compound, space group, system, method, distance from Na to O (the 3 nearest O) [Å], stretching force constant between Na and O (the 3 nearest O) [eV/Å²], distance from Na to O (the 4th to 6th nearest O) [Å], stretching force constant between Na and O (the 4th to 6th nearest O) [eV/Å²], distance from Na to In (the 4 nearest In) [Å], stretching force constant between Na and In (the 4 nearest In) [eV/Å²]
bixbyite diindium trioxide, Ia-3, "Na at an interstitial site, net charge +1 e", r²SCAN, 2.26, 2.2, 2.31, 1.4, 2.58, 4.6